Calculated properties

(100)-(2×1) Si0.5Ge0.5 with one H on each dimer atom, etch step (*Ge)GeF3 + HF(g) → *GeH + GeF4(g) (HF breaking the last Ge-Ge back bond; once the site has reacted with 2 HF), 1.22 nm² cell
functional: transition-state theory on HSE06-D3(BJ)//r²SCAN+rVV10
remark: r2SCAN+rVV10 missed its lab check on barriers; a lower path may exist; one random arrangement of the alloy
base-10 logarithm of the forward rate per unoccupied site in s⁻¹, from the gas at 1 Torr, 25 °C: -28.4
base-10 logarithm of the forward rate per unoccupied site in s⁻¹, from the gas at 1 Torr, 250 °C: -15.1
base-10 logarithm of the forward rate per unoccupied site in s⁻¹, from the gas at 1 Torr, 600 °C: -7.9
base-10 logarithm of the forward rate constant in s⁻¹ at 25 °C, with the adsorbed state as the initial state: -24.1
base-10 logarithm of the forward rate constant in s⁻¹ at 250 °C, with the adsorbed state as the initial state: -8.6
base-10 logarithm of the forward rate constant in s⁻¹ at 600 °C, with the adsorbed state as the initial state: -0.3

stepped (0001) surface of 4H-SiC (bilayer step height), all other surface sites capped by H, reaction SiCl2(g) + CH3* → CH2(SiHCl2)* (insertion in a surface bond) at a surface C atom at a step's edge, a neighbouring C bears H, 2.62 nm² cell
functional: transition-state theory on rev-vdW-DF2//r²SCAN+rVV10
remark: not checked against measurements
log10 of the rate in s⁻¹ per unoccupied site for gas-phase reactant at 1 Torr crossing the barrier at 1100 °C: -3.9
log10 of the rate in s⁻¹ per unoccupied site for gas-phase reactant at 1 Torr crossing the barrier at 1350 °C: -2.9
log10 of the rate in s⁻¹ per unoccupied site for gas-phase reactant at 1 Torr crossing the barrier at 1600 °C: -2.2
base-10 logarithm of the rate constant (s⁻¹) at 1100 °C, with the adsorbed state as the initial state: 5.5
base-10 logarithm of the rate constant (s⁻¹) at 1350 °C, with the adsorbed state as the initial state: 6.6

hydrogen-covered silicon (001)-2×1 surface with its in-plane lattice parameter changed by −1.5%, reaction SiCl2(g) + H* → SiHCl2* (insertion in a surface bond) at a surface Si atom, 2.29 nm² cell
functional: transition-state theory on r²SCAN+rVV10
remark: not checked against measurements
log10 of the rate in s⁻¹ per unoccupied site for gas-phase reactant at 1 Torr crossing the barrier at 400 °C: 1.4
log10 of the rate in s⁻¹ per unoccupied site for gas-phase reactant at 1 Torr crossing the barrier at 600 °C: 1.4
log10 of the rate in s⁻¹ per unoccupied site for gas-phase reactant at 1 Torr crossing the barrier at 800 °C: 1.5
log10 of the rate in s⁻¹ per unoccupied site for gas-phase reactant at 1 Torr crossing the barrier at 1000 °C: 1.6
base-10 logarithm of the rate constant (s⁻¹) at 400 °C, with the adsorbed state as the initial state: 8.6
base-10 logarithm of the rate constant (s⁻¹) at 600 °C, with the adsorbed state as the initial state: 9.4

H-covered Ge(001)-2×1, reaction SiCl2(g) + H* → SiHCl2* (insertion in a surface bond) at a surface Ge atom, 2.56 nm² cell
functional: transition-state theory on ωB97M-V//r²SCAN+rVV10 with a CCSD(T) cluster correction
remark: not checked against measurements
log10 of the rate in s⁻¹ per unoccupied site for gas-phase reactant at 1 Torr crossing the barrier at 300 °C: -0.9
log10 of the rate in s⁻¹ per unoccupied site for gas-phase reactant at 1 Torr crossing the barrier at 400 °C: -0.5
log10 of the rate in s⁻¹ per unoccupied site for gas-phase reactant at 1 Torr crossing the barrier at 500 °C: -0.2
base-10 logarithm of the rate constant (s⁻¹) at 300 °C, with the adsorbed state as the initial state: 5.9
base-10 logarithm of the rate constant (s⁻¹) at 400 °C, with the adsorbed state as the initial state: 7.0
base-10 logarithm of the rate constant (s⁻¹) at 500 °C, with the adsorbed state as the initial state: 7.7

amorphous InGaZnO4 with 6.9 OH per nm², reaction O-Ga(NMe2)2* + H2O → O-Ga(NMe2)(OH)* + HNMe2 (co-reactant's ligand exchange; following O-H* + Ga(NMe2)3 → O-Ga(NMe2)2* + HNMe2; the grafted Ga is bonded to one O and one OH of the surface), 1.16 nm² cell
functional: transition-state theory on HSE06-D3(BJ)//r²SCAN+rVV10
remark: r2SCAN+rVV10 missed its lab check on barriers; a higher saddle may lie on the way; a lower path may exist; one patch of a glass that a learned potential made
log10 of the rate in s⁻¹ per unoccupied site for gas-phase reactant at 1 Torr crossing the barrier at 100 °C: 0.8
log10 of the rate in s⁻¹ per unoccupied site for gas-phase reactant at 1 Torr crossing the barrier at 200 °C: 1.2
log10 of the rate in s⁻¹ per unoccupied site for gas-phase reactant at 1 Torr crossing the barrier at 300 °C: 1.4
log10 of the rate in s⁻¹ per unoccupied site for gas-phase reactant at 1 Torr crossing the barrier at 400 °C: 1.6
base-10 logarithm of the rate constant (s⁻¹) at 100 °C, with the adsorbed state as the initial state: 3.7
base-10 logarithm of the rate constant (s⁻¹) at 200 °C, with the adsorbed state as the initial state: 5.6

amorphous Si3N4 surface bearing 4.3 fluorine atoms and 4.3 NH groups per square nanometer, etch step (*N)SiF3 + H(g) → *NH + SiF3(g) (H• breaking the last Si-N back bond, from the N side; once the site has reacted with 2 HF), at a site with one Si that starts bonded to F at 1.57, F at 1.58, F at 1.58 and N at 1.67 Å, whose 1.67 Å bond breaks, 1.16 nm² cell
functional: transition-state theory on rev-vdW-DF2//r²SCAN+rVV10
remark: r2SCAN+rVV10 missed its lab check on barriers; a lower path may exist; its edge-sharing tetrahedra may be unusually reactive; one patch of a glass that a learned potential made; one site of one small amorphous model; semilocal DFT tends to lower or remove radicals' barriers; the surface is metastable, as it has a lower form
log10 of the forward rate per vacant site (s⁻¹) from the gas at a reactant partial pressure of 1 Torr and 25 °C: -11.9
log10 of the forward rate per vacant site (s⁻¹) from the gas at a reactant partial pressure of 1 Torr and 250 °C: -4.6
log10 of the forward rate per vacant site (s⁻¹) from the gas at a reactant partial pressure of 1 Torr and 600 °C: -0.8

hydroxylated α-Al2O3(0001) surface (15.3 bridging OH nm⁻²), reaction O-AlEt2* + H2O → O-AlEt(OH)* + C2H6 (co-reactant's ligand exchange; following O-H* + AlEt3 → O-AlEt2* + C2H6; the grafted Al is bonded to one O and one OH of the surface), 1.37 nm² cell
functional: transition-state theory on RPBE//r²SCAN+rVV10
remark: r2SCAN+rVV10 missed its lab check on barriers
log10 of the rate in s⁻¹ per unoccupied site for gas-phase reactant at 1 Torr crossing the barrier at 100 °C: -7.5
log10 of the rate in s⁻¹ per unoccupied site for gas-phase reactant at 1 Torr crossing the barrier at 200 °C: -5.5
log10 of the rate in s⁻¹ per unoccupied site for gas-phase reactant at 1 Torr crossing the barrier at 300 °C: -4.2
log10 of the rate in s⁻¹ per unoccupied site for gas-phase reactant at 1 Torr crossing the barrier at 400 °C: -3.2
base-10 logarithm of the rate constant (s⁻¹) at 100 °C, with the adsorbed state as the initial state: -0.1
base-10 logarithm of the rate constant (s⁻¹) at 200 °C, with the adsorbed state as the initial state: 2.5

α-cristobalite SiO2(101) with 4.9 single silanols per nm², reaction O-SiMe2(NMe2)* + H → O-SiMe(NMe2)* + CH4 (ligand's removal by a hydrogen atom; following O-H* + SiMe2(NMe2)2 → O-SiMe2(NMe2)* + HNMe2; the grafted Si is bonded to one O of the surface), 1.63 nm² cell
functional: transition-state theory on ωB97M-V//r²SCAN+rVV10
remark: not checked against measurements
log10 of the rate in s⁻¹ per unoccupied site for gas-phase reactant at 1 Torr crossing the barrier at 100 °C: -14.4
log10 of the rate in s⁻¹ per unoccupied site for gas-phase reactant at 1 Torr crossing the barrier at 200 °C: -10.2
log10 of the rate in s⁻¹ per unoccupied site for gas-phase reactant at 1 Torr crossing the barrier at 300 °C: -7.5
log10 of the rate in s⁻¹ per unoccupied site for gas-phase reactant at 1 Torr crossing the barrier at 400 °C: -5.6

bare Si0.75Ge0.25(001)-2×1 surface, epitaxially strained to silicon (−1.0%), reaction Si2H6(g) → Si2H5* + H* (dissociative adsorption) at the two atoms of one dimer (bare Si and bare Si), 2.36 nm² cell
functional: transition-state theory on HSE06-D3(BJ)//r²SCAN+rVV10
remark: r2SCAN+rVV10 missed its lab check on barriers; one random arrangement of the alloy
log10 of the rate in s⁻¹ per unoccupied site for gas-phase reactant at 1 Torr crossing the barrier at 600 °C: 4.1
log10 of the rate in s⁻¹ per unoccupied site for gas-phase reactant at 1 Torr crossing the barrier at 800 °C: 3.6
log10 of the rate in s⁻¹ per unoccupied site for gas-phase reactant at 1 Torr crossing the barrier at 1000 °C: 3.3
base-10 logarithm of the rate constant (s⁻¹) at 400 °C, with the adsorbed state as the initial state: 10.0
base-10 logarithm of the rate constant (s⁻¹) at 600 °C, with the adsorbed state as the initial state: 10.4
base-10 logarithm of the rate constant (s⁻¹) at 800 °C, with the adsorbed state as the initial state: 10.6

adsorbate-free Si(001)-(2×1), reaction GeH4(g) → GeH3* + H* (dissociative adsorption; GeH3 goes to the Si atom and H to the As atom) at the two atoms of one dimer (bare Si and bare As), 2.36 nm² cell
functional: transition-state theory on HSE06-D3(BJ)//r²SCAN+rVV10
remark: r2SCAN+rVV10 missed its lab check on barriers; a lower path may exist; its electronic state is in doubt
log10 of the rate in s⁻¹ per unoccupied site for gas-phase reactant at 1 Torr crossing the barrier at 400 °C: -1.9
log10 of the rate in s⁻¹ per unoccupied site for gas-phase reactant at 1 Torr crossing the barrier at 600 °C: -0.6
log10 of the rate in s⁻¹ per unoccupied site for gas-phase reactant at 1 Torr crossing the barrier at 800 °C: 0.3
log10 of the rate in s⁻¹ per unoccupied site for gas-phase reactant at 1 Torr crossing the barrier at 1000 °C: 0.9

hydroxylated ZnO (wurtzite) (0001), 5.6 bridging OH/nm^2, reaction O-InMe2* + H2O → O-InMe(OH)* + CH4 (co-reactant's ligand exchange; following O-H* + InMe3 → O-InMe2* + CH4; the grafted In is bonded to one O and one OH of the surface), 1.08 nm² cell
functional: transition-state theory on r²SCAN+rVV10
remark: this method missed its lab check on barriers; the polar slab has an unscreened field
log10 of the rate in s⁻¹ per unoccupied site for gas-phase reactant at 1 Torr crossing the barrier at 300 °C: 2.5
log10 of the rate in s⁻¹ per unoccupied site for gas-phase reactant at 1 Torr crossing the barrier at 400 °C: 2.3
base-10 logarithm of the rate constant (s⁻¹) at 100 °C, with the adsorbed state as the initial state: -0.8
base-10 logarithm of the rate constant (s⁻¹) at 200 °C, with the adsorbed state as the initial state: 2.0
base-10 logarithm of the rate constant (s⁻¹) at 300 °C, with the adsorbed state as the initial state: 3.8
base-10 logarithm of the rate constant (s⁻¹) at 400 °C, with the adsorbed state as the initial state: 5.0

m-ZrO2(-111) surface hydroxylated with 4.5 bridge-bonded OH per nm², reaction O-Zr(NMe2)3* + H2O → O-Zr(NMe2)2(OH)* + HNMe2 (co-reactant's ligand exchange; following O-H* + Zr(NMe2)4 → O-Zr(NMe2)3* + HNMe2; the grafted Zr is bonded to two O of the surface), 1.33 nm² cell
functional: transition-state theory on rev-vdW-DF2//r²SCAN+rVV10
remark: r2SCAN+rVV10 missed its lab check on barriers; a higher saddle may lie on the way; the barrier may be largely the molecule's release from another site
log10 of the rate in s⁻¹ per unoccupied site for gas-phase reactant at 1 Torr crossing the barrier at 200 °C: 0.8
log10 of the rate in s⁻¹ per unoccupied site for gas-phase reactant at 1 Torr crossing the barrier at 300 °C: 1.0
log10 of the rate in s⁻¹ per unoccupied site for gas-phase reactant at 1 Torr crossing the barrier at 400 °C: 1.1
base-10 logarithm of the rate constant (s⁻¹) at 100 °C, with the adsorbed state as the initial state: -2.1
base-10 logarithm of the rate constant (s⁻¹) at 200 °C, with the adsorbed state as the initial state: 1.0
base-10 logarithm of the rate constant (s⁻¹) at 300 °C, with the adsorbed state as the initial state: 3.0

H-passivated Ge(001)-(2×1), reaction PH3(g) + H* → PH2* + H2(g) (exchange with a surface group; the two bonds swap partners) at a surface Sn atom next to Ge, 2.56 nm² cell
functional: transition-state theory on rev-vdW-DF2//r²SCAN+rVV10
remark: not checked against measurements
log10 of the rate in s⁻¹ per unoccupied site for gas-phase reactant at 1 Torr crossing the barrier at 300 °C: -8.8
log10 of the rate in s⁻¹ per unoccupied site for gas-phase reactant at 1 Torr crossing the barrier at 400 °C: -7.0
log10 of the rate in s⁻¹ per unoccupied site for gas-phase reactant at 1 Torr crossing the barrier at 500 °C: -5.6

ZnF2(110), ligand transfer F* + SiHCl(CH3)2 → Cl* + SiHF(CH3)2, which hands Cl to a top Zn atom (originally bonded to 5 F), 1.65 nm² cell
functional: transition-state theory on r²SCAN+rVV10
remark: this method missed its lab check on barriers
base-10 logarithm of the forward rate per unoccupied site in s⁻¹, from the gas at 1 Torr, 250 °C: 2.1
base-10 logarithm of the forward rate per unoccupied site in s⁻¹, from the gas at 1 Torr, 350 °C: 1.9
base-10 logarithm of the forward rate constant in s⁻¹ at 150 °C, with the adsorbed state as the initial state: 1.7
base-10 logarithm of the forward rate constant in s⁻¹ at 250 °C, with the adsorbed state as the initial state: 3.8
base-10 logarithm of the forward rate constant in s⁻¹ at 350 °C, with the adsorbed state as the initial state: 5.2

otherwise clean GaN(11-20), reaction H2O(g) + H* → OH* + H2(g) (exchange with a surface group; the molecule's H atom bonds to the surface group's H atom, and the rest of the molecule stays on the surface) at a surface Ga atom, 1.14 nm² cell
functional: transition-state theory on rev-vdW-DF2//r²SCAN+rVV10
remark: not checked against measurements; the barrier may be largely the molecule's release from another site
log10 of the gas-surface reaction rate per available site (s⁻¹) at a reactant partial pressure of 1 Torr and 700 °C: 1.4
log10 of the gas-surface reaction rate per available site (s⁻¹) at a reactant partial pressure of 1 Torr and 900 °C: 1.6
log10 of the gas-surface reaction rate per available site (s⁻¹) at a reactant partial pressure of 1 Torr and 1100 °C: 1.8
log_10 k(700 °C) for barrier crossing by the adsorbed reactant (k in s⁻¹): 4.7
log_10 k(900 °C) for barrier crossing by the adsorbed reactant (k in s⁻¹): 6.2
log_10 k(1100 °C) for barrier crossing by the adsorbed reactant (k in s⁻¹): 7.3